First-principles data

With r2SCAN+rVV10, we obtain for BeNH (space group P6/m) a crystallographic density Dx of 1.93 g/cm^3, an E_hull (compound itself excluded from the hull) of 97 meV/atom and a cohesive energy of the solid of 4.47 eV/atom.
Calculations on Mo2Si3 (space group I4/mmm, No. 139) with DFT-r2SCAN yield a crystallographic density Dx of 6.75 g/cm^3, an E_hull (compound itself excluded from the hull) of 198 meV/atom, a cohesive energy of the solid of 5.30 eV/atom and a Fermi-level density of states of 0.67 per eV per atom.
With r2SCAN+rVV10, we obtain for NaHf2S4 (space group P2/m, No. 10) a crystallographic density Dx of 5.57 g/cm^3, an E_hull (compound itself excluded from the hull) of -5 meV/atom, a cohesive energy of the solid of 5.61 eV/atom and a Fermi-level density of states of 0.30 per eV per atom.
With DFT-r2SCAN, we obtain for MgIn2Se4 (space group P-1, No. 2) a crystallographic density Dx of 4.82 g/cm^3, an E_hull (compound itself excluded from the hull) of -20 meV/atom and a cohesive energy of the solid of 3.31 eV/atom.
Calculations on CaLaBe2Si2 (space group P-3m1, No. 164) with DFT-PBEsol yield a crystallographic density Dx of 3.66 g/cm^3 and a Fermi-level density of states of 0.44 per eV per atom.
Calculations on LiTh2N3 (space group P-3m1, No. 164) with DFT-r2SCAN yield a crystallographic density Dx of 8.89 g/cm^3, an E_hull (compound itself excluded from the hull) of 112 meV/atom and a cohesive energy of the solid of 6.09 eV/atom.
With r2SCAN+rVV10, we obtain for HfI2 (space group P21/m) a crystallographic density Dx of 7.48 g/cm^3, an E_hull (compound itself excluded from the hull) of 47 meV/atom and a cohesive energy of the solid of 4.04 eV/atom.
With DFT-r2SCAN, we obtain for Sr2Hg (space group I4/mmm, No. 139) a crystallographic density Dx of 5.32 g/cm^3 and a cohesive energy of the solid of 1.73 eV/atom.
With DFT-r2SCAN, we obtain for BiF3 (space group P6_3/mmc, No. 194) a crystallographic density Dx of 8.57 g/cm^3 and a cohesive energy of the solid of 3.80 eV/atom. In experiments on BiF3 (phase not stated), the density is 8.3 g/cm³ and the cohesive energy is 3.47 eV per atom (heats of formation).
Calculations on MgS (space group P6_3/mmc, No. 194) with r2SCAN+rVV10 yield a crystallographic density Dx of 2.23 g/cm^3, an E_hull (compound itself excluded from the hull) of 68 meV/atom and a cohesive energy of the solid of 4.08 eV/atom. As measured, MgS (Fm-3m) has a density of 2.66 g/cm³ (calculated from X-ray cell) and a cohesive energy of 4 eV per atom (from formation heats).
Calculations on YbCdSn (space group P-62m, No. 189) with DFT-r2SCAN yield a crystallographic density Dx of 8.70 g/cm^3, an E_hull (compound itself excluded from the hull) of -73 meV/atom, a cohesive energy of the solid of 2.69 eV/atom and a Fermi-level density of states of 0.17 per eV per atom.
With DFT-PBEsol, we obtain for rhombohedral BaTiO3 (space group R3m, No. 160) a crystallographic density Dx of 6.10 g/cm^3. In experiments on BaTiO3 (tetragonal, P4mm), the density is 6.01 g/cm³ (single crystal).
Calculations on HgTi2Si2N5 (space group P3m1, No. 156) with r2SCAN+rVV10 yield a crystallographic density Dx of 6.05 g/cm^3, a cohesive energy of the solid of 5.79 eV/atom and a Fermi-level density of states of 0.163 per eV per atom.
Calculations on LuSc2Tc (space group P4/mmm, No. 123) with r2SCAN+rVV10 yield a crystallographic density Dx of 6.87 g/cm^3, a cohesive energy of the solid of 4.99 eV/atom and a Fermi-level density of states of 0.758 per eV per atom.
Calculations on gurimite (Ba3V2O8) with DFT-r2SCAN yield a crystallographic density Dx of 5.16 g/cm^3, an E_hull (compound itself excluded from the hull) of -141 meV/atom and a cohesive energy of the solid of 6.08 eV/atom. Measurements on Ba3V2O8 (R-3m) find a density of 5.14 g/cm³.
Calculations on KZnHF2 (space group P4/mmm, No. 123) with r2SCAN+rVV10 yield a crystallographic density Dx of 3.87 g/cm^3, an E_hull (compound itself excluded from the hull) of 58 meV/atom and a cohesive energy of the solid of 3.32 eV/atom.
Calculations on CsMgAuTe2 (space group I-4m2, No. 119) with r2SCAN+rVV10 yield a crystallographic density Dx of 6.33 g/cm^3, an E_hull (compound itself excluded from the hull) of 24 meV/atom and a cohesive energy of the solid of 3.16 eV/atom.
Calculations on RbHf2SbS3 (space group Pm) with DFT-PBE yield a crystallographic density Dx of 5.37 g/cm^3, an E_hull (compound itself excluded from the hull) of -20 meV/atom, a cohesive energy of the solid of 4.90 eV/atom and a Fermi-level density of states of 0.32 per eV per atom.
With r2SCAN+rVV10, we obtain for AuSe2 (space group P-3m1, No. 164) a crystallographic density Dx of 9.54 g/cm^3, an E_hull (compound itself excluded from the hull) of 83 meV/atom, a cohesive energy of the solid of 3.05 eV/atom and a Fermi-level density of states of 0.46 per eV per atom.
With r2SCAN+rVV10, we obtain for Rb2CuTaS4 (space group Fddd, No. 70) a crystallographic density Dx of 4.13 g/cm^3, an E_hull (compound itself excluded from the hull) of 6 meV/atom and a cohesive energy of the solid of 4.57 eV/atom.
With r2SCAN+D4, we obtain for Zn2P2S6 (space group C2/m, No. 12) a crystallographic density Dx of 3.22 g/cm^3 and an E_hull (compound itself excluded from the hull) of 0 meV/atom. Experimentally, Zn2P2S6 (C2/m) has a density of 3.207 g/cm³ (monoclinic, calculated from X-ray cell).
Calculations on Pt3Te2 (space group R-3m, No. 166) with vdW-DF-cx yield a crystallographic density Dx of 12.99 g/cm^3, an E_hull (compound itself excluded from the hull) of 105 meV/atom and a Fermi-level density of states of 0.53 per eV per atom.
Calculations on BaSr2 (space group I4/mmm, No. 139) with DFT-r2SCAN yield a crystallographic density Dx of 2.93 g/cm^3 and a cohesive energy of the solid of 1.86 eV/atom.
Calculations on Hf2InC MAX phase with DFT-r2SCAN yield a crystallographic density Dx of 11.42 g/cm^3, an E_hull (compound itself excluded from the hull) of -54 meV/atom, a cohesive energy of the solid of 6.50 eV/atom and a Fermi-level density of states of 0.23 per eV per atom. When it is measured, the density is 11.57 g/cm³ (theoretical density from lattice parameters).